DFT results

crystal, symmetry, method, result
CrCoAgF6, P-31c, r2SCAN+U, gap slope with pressure -78.9 meV/GPa; computed gap slope with log volume 3.97 eV; computed least direct gap slope with log volume 2.00 eV; log moment slope with log volume 0.01; hydrostatic bulk modulus 50.4 GPa
BiRb2Cs4As, P-6m2, r2SCAN+rVV10, quadrupole coupling size (As) 10.2 MHz; highest NQR line (As) 5.11 MHz
Zr6PtAl2, P-62m, r2SCAN meta-GGA, "electrons per atom (filled shells, Zr 4d) 3.0; band centre from the Fermi level (filled shells, Zr 4d) -1.49 eV; electrons per atom (filled shells, Pt 5d) 8.8; band centre from the Fermi level (filled shells, Pt 5d) -4.39 eV; electrons per atom (filled shells, Al 3p) 2.4; band centre from the Fermi level (filled shells, Al 3p) -1.92 eV"
V4Ni5Rh4, I4/m, r2SCAN meta-GGA, nearest neighbours (Ni–Ni) 2.45 Å; nearest neighbours (V–Rh) 2.46 Å; nearest neighbours (V–Ni) 2.47 Å